DFT results

Crystal; Space group; Case; Method; Remark; Specific surface energy [J/m^2]; experiment
(112̄0) hexagonal Ni₂PtFe surface; P6̄m2; 3.9-Å-thick slab; SevenNet-l3i5 (machine-learned potential); -; 1.86; -
(100) tetragonal Ti₂CaSrO₆ surface; I4̄2m; 10.8-Å-thick slab; DFT-r2SCAN; -; 1.10; -
(112̄0) rhombohedral ZnCdO₂ surface; R3m; 5.0-Å-thick slab; MACE-MPA-0+D3(BJ) (machine-learned potential); -; 0.97; -
(001) orthorhombic MoW₂ surface; Fmmm; 20.2-Å-thick slab; DFT-PBE; -; 3.16; -
(010) orthorhombic Ta₂AsP surface; Imm2; 8.5-Å-thick slab; DFT-PBEsol; -; 2.89; -
rock-salt MgSe; Fm-3m; (001) surface, 10.9 Å film; rSCAN; -; 0.38; -
PdNi4; C2/m; (001) surface, 10.6 Å film; DFT-PBEsol; -; 2.77; -
(010) orthorhombic Sn₂CuPd surface; Pnnm; 7.0-Å-thick slab; PET-OMat-S (machine-learned potential); -; 0.70; -
AuCuSn2; P-3m1; (11-20) surface, 6.3 Å film; DFT-PBEsol; -; 0.92; -
(001) cubic Al₁₂Mo surface; Im3̄; 11.3-Å-thick slab; DFT-PBEsol; -; 1.35; -
(010) monoclinic TiHfSi₂ surface; P2₁/m; 5.5-Å-thick slab; DFT-PBEsol; -; 2.09; -
Co4Cu; Immm; (001) surface, 12.2 Å film; MEAM (force field); -; 2.02; -
Ag4SeTe; Pc; (010) surface, 8.7 Å film; DFT-PBEsol; -; 0.47; -
B20 CoSi; P213; (001) surface, 6.6 Å film; DFT-PBEsol; -; 2.25; -
(110) LiF surface; -; 12.9-Å-thick slab; DFT-r2SCAN; -; 0.93; LiF (Fm-3m): surface energy = 0.34 J/m² (experimental)
(010) monoclinic GeSi₂N₄ surface; P2₁/m; 7.4-Å-thick slab; PET-MAD-S 1.6+D3(BJ) (machine-learned potential); -; 2.96; -
TiGeO4; Cmmm; (100) surface, 6.4 Å film; rigid-ion Morse (force field); -; 1.71; -
(100) monoclinic WTaGe₂Si₂ surface; C2/m; 8.2-Å-thick slab; DFT-PBE; -; 1.66; -
(112̄0) rhombohedral Al₂PAs surface; R3m; 9.9-Å-thick slab; revPBE; doubtful: it includes the strain energy of another functional's geometry; 0.69; -
(100) orthorhombic ZnCl₂ surface; -; 6.4-Å-thick slab; RPBE; doubtful: it includes the strain energy of another functional's geometry; 0.13; -
AuIn4; Ccce; (110) surface, 5.6 Å film; DFT-r2SCAN; -; 0.51; -
(001) orthorhombic AlGaCu₂O₄ surface; Pnnm; 7.3-Å-thick slab; LAK; doubtful: it includes the strain energy of another functional's geometry; 1.28; -
rock-salt HfN; Fm-3m; (001) surface, 11.3 Å film; DFT (LDA); -; 1.89; -
(110) tetragonal Pb₂SeTe surface; P4mm; 6.3-Å-thick slab; PET-MAD-S 1.6 (machine-learned potential); -; 0.14; -